DFT results

VNb₄C₂N₃ (space group No. 8) by PBEsol -> shortest V–neighbor distance in the first coordination shell 2.021 Å, longest V bond length in the first coordination shell 2.262 Å
WVNbS₈ (space group No. 8) by r2SCAN+D3(BJ) -> shortest V–neighbor distance in the first coordination shell 2.002 Å, longest V bond length in the first coordination shell 2.406 Å
TiTaWVC2 (space group Pm) by r2SCAN -> shortest V–neighbor distance in the first coordination shell 2.059 Å, longest V bond length in the first coordination shell 2.091 Å
VInSe₄ (space group No. 10) by PBE+D3(BJ) -> shortest V–neighbor distance in the first coordination shell 2.479 Å, longest V bond length in the first coordination shell 2.500 Å
Mo₂VSc (space group No. 10) by PBEsol -> shortest V–neighbor distance in the first coordination shell 2.622 Å, longest V bond length in the first coordination shell 3.186 Å
Hf2TiVO8 (space group Cm) by r2SCAN -> shortest V–neighbor distance in the first coordination shell 1.752 Å, longest V bond length in the first coordination shell 2.166 Å